{"compound": "Cl2OSe", "space_group": "Pca2_1, orthorhombic", "method": "DFT (LDA)", "formation energy [eV/atom]": -0.61}
{"compound": "Al3AsIn3N3P2", "space_group": "P1, triclinic", "method": "PET-OMat-S (machine-learned potential)", "formation energy [eV/atom]": -0.36}
{"compound": "Bi3CrS2Se6", "space_group": "C2/m, monoclinic", "method": "r2SCAN+rVV10", "density [g/cm³]": 6.733, "mean distance to the nearest neighbour [Å]": 2.634, "lattice constant a [Å]": 11.22, "lattice constant b [Å]": 8.011, "lattice constant c [Å]": 8.145, "β of the conventional cell [°]": 124.9}
{"compound": "D019 Fe3Ga", "space_group": "P63/mmc", "system": "-1.5% biaxial strain in the (0001) plane", "method": "PBEsol+DMFT", "largest lasting moment of a d shell in the paramagnet [μB]": 1.403, "largest instantaneous moment of a d shell [μB]": 2.152, "mass enhancement of the quasiparticles": 3.591}
{"compound": "Ge2HfSi2Ti3", "space_group": "Pm, monoclinic", "method": "DFT-PBEsol", "density of states within about 0.2 eV of the Fermi level [states/eV per atom]": 0.296}
{"compound": "Al3GeNa4", "space_group": "Pmm2, orthorhombic", "method": "PET-OMAD-S (machine-learned potential)", "bulk modulus [GPa]": 26}
{"compound": "C46H26Br6N8O12", "space_group": "P-1, triclinic", "system": "at 1 GPa", "method": "rVV10", "remark": "doubtful", "electron effective mass [m_e]": 5.39}
{"compound": "Ta3Zr2CN4", "space_group": "P3m1", "method": "WC", "density of states within about 0.2 eV of the Fermi level [states/eV per atom]": 0.520}
{"compound": "MgLa3Ce3Sn", "space_group": "P-4m2", "system": "+2% biaxial strain in the (110) plane", "method": "DFT-PBEsol", "lattice constant a [Å]": 4.888, "lattice constant c [Å]": 9.778, "density [g/cm³]": 6.969, "mean distance to the nearest neighbour [Å]": 3.404, "shortest distance from Ce to its first shell of neighbours [Å]": 3.404, "longest distance from Ce to its first shell of neighbours [Å]": 3.509}
{"compound": "Cl2HTl", "space_group": "P2_1/m, monoclinic", "method": "hybrid DFT (HSE06)", "computed smallest direct gap [eV]": 4.424}
{"compound": "Pd8Ru", "space_group": "I4/mmm, tetragonal", "method": "hybrid DFT (HSE06)", "computed band gap [eV]": 0.00}
{"compound": "AgCrPd2", "space_group": "P4/mmm, tetragonal", "system": "at 16 GPa", "method": "DFT-PBEsol", "density of states within about 0.2 eV of the Fermi level [states/eV per atom]": 0.754, "mean Fermi velocity [10⁵ m/s]": 3.068, "spin polarisation near the Fermi level [%]": 81.22, "largest spin moment on one atom [μB]": 3.084}
{"compound": "Cr3Se4", "space_group": "R-3", "system": "on the lattice of Mo3Se4", "method": "DFT-PBEsol", "density of states within about 0.4 eV of the Fermi level [states/eV per atom]": 0.764}
{"compound": "SrB2S4", "space_group": "R-3", "system": "+3% biaxial strain in the (0001) plane", "method": "DSH", "computed smallest direct gap [eV]": 4.891}
{"compound": "LaRu2Si", "space_group": "Cmcm, orthorhombic", "system": "at 4 GPa", "method": "DFT-PBEsol", "density of states within about 0.2 eV of the Fermi level [states/eV per atom]": 0.625}
{"compound": "Ba2AgB2S6", "space_group": "C2/m", "method": "hybrid DFT (HSE06)", "density of states within about 0.4 eV of the Fermi level [states/eV per atom]": 0.076}
{"compound": "K2CO3", "space_group": "P21/m", "system": "on the lattice of Ag2CO3", "method": "DFT (r2SCAN)", "remark": "doubtful", "electron effective mass [m_e]": 2.11}
{"compound": "C5H5NTe3", "space_group": "P-1, triclinic", "method": "DFT (LDA)", "remark": "doubtful: it includes the strain energy of another functional's geometry", "formation energy [eV/atom]": 0.28}
{"compound": "SrAu2Zn2", "space_group": "P4/nmm", "method": "hybrid DFT (HSE06)", "volume [Å³/atom]": 21.9}
{"compound": "BrPtSe", "space_group": "C2/m, monoclinic", "method": "r2SCAN+rVV10", "remark": "doubtful", "hole mass (harmonic mean over directions) [m_e]": 1.546}
{"compound": "Cu5NiRh", "space_group": "Cm, monoclinic", "method": "hybrid DFT (HSE06)", "magnetic moment [μB/atom]": 0.09}
{"compound": "AlCo5Cu", "space_group": "I4mm, tetragonal", "system": "-0.8% biaxial strain parallel to (001)", "method": "EV93", "magnetic moment [μB/atom]": 1.00}
{"compound": "CoCuAl", "space_group": "P3m1", "method": "hybrid DFT (HSE06)", "remark": "doubtful", "volume [Å³/atom]": 13.2}
{"compound": "AlGa3S2Se2", "space_group": "P3m1, trigonal", "method": "HSEsol", "computed band gap [eV]": 2.07}